First-principles data

| crystal | symmetry | case | theory | remark | result | experiment |
|---|---|---|---|---|---|---|
| MoCr2Li3O6 | C2/m | - | r2SCAN meta-GGA | doubtful | formation energy -2.26 eV per atom | - |
| YSeF | P63mc | - | PBEsol+D3(BJ) | without LO-TO splitting | highest zone-center phonon 303 cm⁻¹ | - |
| ZnY2BaSe5 | I4/mcm | - | DFT (PBEsol) | - | volume 24.3 Å³ per atom | - |
| AlLiCs2Cl6 | Fm-3m | +2.25% biaxial strain in the (111) plane | DFT (PBEsol) | without LO-TO splitting | highest zone-center phonon 331 cm⁻¹ | - |
| WY2N4 | Fddd | on the lattice of La2WN4 | r2SCAN meta-GGA | without LO-TO splitting | highest zone-center phonon 872 cm⁻¹ | - |
| AlRuBiLaO6 | R3 | - | MACE-MPA-0 (machine-learned potential) | - | formation energy -2.21 eV per atom | - |
| Pd6VTiSc4 | C2/m | - | PET-OMat-S (machine-learned potential) | doubtful: the cell and its end members may not have kept one structure | energy of mixing from Sc2TiPd3 and Sc2VPd3 in the Cmmm structure -2.585 meV/atom | - |
| W4Ta | R-3m | +2% biaxial strain in the (11-20) plane | DFT-LDA | - | calculated band gap 0.00 eV | - |
| Mg3CdSe4 | Cm | - | DFT (PBEsol) | - | transverse speed of sound in a polycrystal 1.925 km/s; elastic Debye temperature 216.1 K | - |
| Mg2TaN3 | C2/c | - | TPSS | - | calculated band gap 1.74 eV | - |
| Cd2MgS3 | I-4m2 | +1.5% uniaxial strain along [001] | r2SCAN meta-GGA | without LO-TO splitting | highest zone-center phonon 355 cm⁻¹ | - |
| TaLi7O6 | R3 | +1.2% biaxial strain in the (0001) plane | r2SCAN meta-GGA | - | strain normal to the (0001) plane -0.812 % | - |
| HfC2 | P6/mmm | - | rMS-RPBEl | - | density of states within about 0.2 eV of the Fermi level 0.261 states/eV per atom; mean Fermi velocity 9.238 10⁵ m/s | - |
| SnCuLaS3 | P21/m | - | HSE06 hybrid DFT | doubtful: this method may have relaxed the cell to another structure than the given one | calculated band gap 2.28 eV | - |
| Ti4N2PAs | P-6m2 | - | DFT (PBEsol) | - | elastic constant C44 180.5 GPa; Poisson's ratio (Hill average) 0.243; longitudinal speed of sound in a polycrystal 8.188 km/s; transverse speed of sound in a polycrystal 4.769 km/s; elastic Debye temperature 684.8 K | - |
| Pb2As2STe4 | R3m | - | r2SCAN+rVV10 | - | formation energy -0.19 eV per atom | - |
| BaAuGa3 | I4mm | - | r2SCAN-L | - | formation energy -0.55 eV per atom | - |
| Y2Se2Te | P-3m1 | - | r2SCAN meta-GGA | - | formation energy -1.96 eV per atom | - |
| BaIn2TeSe3 | C2 | - | rev-vdW-DF2 | - | electron effective mass 0.33 electron masses | - |
| CrVNb4C2N4 | Cm | -3% biaxial strain in the (100) plane | r2SCAN meta-GGA | - | lattice constant a 5.950 Å; lattice constant b 5.419 Å; lattice constant c 7.436 Å; density 7.811 g/cm³; mean distance to the nearest neighbour 2.113 Å; shortest distance from Cr to its first shell of neighbours 2.029 Å | - |
| C40 VSi2 | - | +2% biaxial strain in the (11-20) plane | HSE06 hybrid DFT | - | calculated band gap 0.00 eV | unstrained VSi2 (P6222): band gap 0 eV (a metal, no gap) |
| Sn2OFBr | Cmme | +3.6% shear strain between [010] and [001] | HSE06 hybrid DFT | - | calculated band gap 2.45 eV | - |
| PtSnTiSe6 | P312 | at 1.5 GPa | rVV10 | - | volume 23.6 Å³ per atom | - |
| Pt2Zr2Sr | I4/mmm | - | PET-OMat-S (machine-learned potential) | - | formation energy -0.82 eV per atom | - |
| Sb2Al2PAs3 | R3m | - | DFT (PBEsol) | - | volume 26.3 Å³ per atom | - |
| ordered Ba0.5Ca0.5As6 | Pm | - | r2SCAN meta-GGA | - | density 5.156 g/cm³; mean distance to the nearest neighbour 2.583 Å; lattice constant a 6.738 Å; lattice constant b 4.927 Å; lattice constant c 10.94 Å; β of the conventional cell 107.3 ° | - |
| Zn2LaBaSi2 | P-3m1 | +1% biaxial strain in the (0001) plane | r2SCAN+D3(BJ)-ATM+SOC | - | volume 24.6 Å³ per atom | - |
| InAuPd4 | C2/m | at 3 GPa | r2SCAN meta-GGA | - | lowest optical phonon at the zone centre (negative if imaginary) 98.29 cm⁻¹ | - |
| BiCdCa | I4/mmm | - | HSE12+SOC | - | density of states within about 0.2 eV of the Fermi level 0.199 states/eV per atom | - |
| MnPt | P4/mmm | -0.8% uniaxial strain along [001] | MVS | doubtful: the run may have ended in a false, metastable or unconverged electronic or spin state | density of states within about 0.4 eV of the Fermi level 0.324 states/eV per atom; largest spin moment on one atom 4.116 μB | unstrained MnPt (tetragonal, P4/mmm): ordered moment 4.3 μB (for Mn, 290 K) |
| Ga2MgSe2Te2 | P1 | - | r2SCAN meta-GGA | - | lowest optical phonon at the zone centre (negative if imaginary) 66.92 cm⁻¹; mean electronic relative permittivity 6.768; long-wavelength refractive index (mean over directions) 2.602 | - |
| AlZn2LiSe4 | I-4 | - | r2SCAN meta-GGA | - | lowest optical phonon at the zone centre (negative if imaginary) 76.94 cm⁻¹; mean electronic relative permittivity 5.462; long-wavelength refractive index (mean over directions) 2.337; birefringence (extraordinary less ordinary index) -0.006 | - |